Computed values

Compound & Symmetry & System & Functional & Remark & Result & expt. \\
\hline
GeSc$_{2}$Te$_{4}$ & I$\bar{4}$m2 & - & PET-OMAD-S (machine-learned potential) & - & volume per atom 28.0 Å^3/atom & - \\
W$_{2}$NbTaO$_{8}$(010) surface & Cmmm & 10.4 Å thick layer & LDA & - & work function φ 5.05 eV & - \\
ordered Si$_{0.5}$Ge$_{0.5}$(001) surface & C2/m & d$_{slab}$ = 13.4 Å, hydrogen termination & HSE06@PBE & - & IP 5.05 eV & - \\
Zr2VW3Si3 & Amm2 & - & PET-OMat-S (machine-learned potential) & - & transverse sound velocity v$_{t}$ of the polycrystalline aggregate 3.124 km s⁻¹; θ$_{D}$ from elastic constants 411.0 K & - \\
Zn$_{3}$CdMgSe$_{5}$(11$\bar{2}$0) surface & R3m & 6.1 Å thick layer & PBEsol & - & E$_{vac}$ − E$_{CBM}$ 3.75 eV & - \\
copper monoxide (CuO) & P4$_{2}$/mmc & (101) surface plane, 7.6 Å thick layer & PBE & doubtful: it includes the strain energy of another functional's geometry & γ$_{surf}$ 0.59 J m-2 & - \\
1T-HfS2 & P-3m1 & sheet, 5 layers & GLLB-SC & - & calculated electronic band gap 2.01 eV & HfS2 (P-3m1): band gap 1.96 eV (n-type) \\
dibismuth tritelluride (Bi$_{2}$Te$_{3}$) & R$\bar{3}$m & two-dimensional structure, number of layers: 1 & r²SCAN+D3(BJ) & doubtful: it includes the strain energy of another functional's geometry & ΔH$_{f}$ -0.20 eV atom⁻¹ & - \\